Computed values

Calculations on VIn2AlO6 in #146 with r²SCAN yield a heat of formation of -2.39 eV atom⁻¹.
With HSE06, we obtain for BaTa3O8 in C2/m (remark: doubtful: it includes the strain energy of another functional's geometry) a heat of formation of -2.85 eV atom⁻¹.
Calculations on Zr2V2SSe7 in #156 with r2SCAN+D3(BJ) yield a heat of formation of -1.07 eV atom⁻¹.
Calculations on HfPtO4 in #109 with RPA@r2SCAN yield a heat of formation of -2.08 eV atom⁻¹.
With PBEsol, we obtain for MgCrSi4O10 in #130 a heat of formation of -2.62 eV atom⁻¹.
With r²SCAN, we obtain for C2HgN2Se2 in #14 (remark: doubtful: it includes the strain energy of another functional's geometry) a heat of formation of 0.34 eV atom⁻¹.
With MS1, we obtain for Ni2CuSn in #123 a heat of formation of -0.13 eV atom⁻¹.
Calculations on Zr2CoPtSi2 in #12 with r²SCAN yield a heat of formation of -0.96 eV atom⁻¹.
With LDA, we obtain for Ti2Pt2In in P4/mbm a heat of formation of -0.80 eV atom⁻¹.
With RPA@r2SCAN, we obtain for Co2Sn3 in #164 a heat of formation of 0.00 eV atom⁻¹.
With PBEsol, we obtain for MgH12TeO9 in R3 a heat of formation of -1.30 eV atom⁻¹.
With PBEsol, we obtain for Hg2CdTe3 in #164 a heat of formation of -0.14 eV atom⁻¹.
With PET-OMAD-S (machine-learned potential), we obtain for Mg2Zn4Se5Te in #8 a heat of formation of -0.78 eV atom⁻¹.
Calculations on Na2Al2SeS3 in #5 with HSE06 yield a heat of formation of -1.30 eV atom⁻¹.
Calculations on SrMg2O3 in #71 with RPA@r2SCAN yield a heat of formation of -2.99 eV atom⁻¹.
Calculations on Nb4Sn4BiSb3 in #107 with r²SCAN yield a heat of formation of -0.11 eV atom⁻¹.